cubic Cu (Fm-3m, #225), substrate-free layer, 0.72 nm thick, parallel to the (100) plane, 4 atomic planes, ordered array of 7.8 F adatoms per nm² on the upper surface by PBEsol on rescaled r2SCAN geometries -> DOS at E<sub>F</sub> per conductor atom 0.286 states/(eV atom)
Mo (Im-3m), randomly placed interstitial N atoms, 12.0 per 100 lattice sites by LDA on PBEsol geometries -> Fermi-level DOS per atom 0.70 states/(eV atom)
Ir (Fm-3m), free-standing 1.09 nm thick (110) film, 8 atomic layers, with 9.5 N atoms/nm² adsorbed in an ordered layer on the top face by PBEsol on rescaled r2SCAN geometries -> DOS at E<sub>F</sub> per conductor atom 1.16 states/(eV atom)
cubic Rh (Fm-3m, #225), random distribution of Al on the Rh sublattice, 2.9 defects per 100 lattice sites by PBEsol -> Fermi-level DOS per atom 1.2 states/(eV atom)
Al3Sc (Pm-3m), randomly placed interstitial C atoms, 2.9 per 100 lattice sites by LDA on PBEsol geometries -> Fermi-level DOS per atom 0.34 states/(eV atom)
cubic AlPt (P2<sub>1</sub>3, #198), substrate-free layer, 0.84 nm thick, parallel to the (111) plane, asymmetric slab of 12 atomic layers, Pt-terminated top surface cut 0.87 Å above the next Al layer by PBEsol on rescaled r2SCAN geometries -> Fermi-level DOS per atom 0.403 states/(eV atom)
cubic NiSi<sub>2</sub> (Fm-3m, #225), substrate-free layer, 0.76 nm thick, parallel to the (110) plane, thickness of 4 atomic planes by PBEsol on rescaled r2SCAN geometries -> Fermi-level DOS per atom 0.348 states/(eV atom)
cubic AlRh (Pm-3m, #221), substrate-free layer, 0.21 nm thick, parallel to the (110) plane, thickness of 1 atomic plane by RPBE on rescaled r2SCAN geometries -> Fermi-level DOS per atom 1.23 states/(eV atom)